LaLuAl₂O₆ in I4̄2m, 6 GPa / DFT-PBE / volume 10.2 Å³/atom